PBE run on K2MgZnF6 in Fm-3m (remark: doubtful: it includes the strain energy of another functional's geometry) finished: energy of mixing from KZnF3 and KMgF3 in the Pm-3m structure = 1.108 meV/atom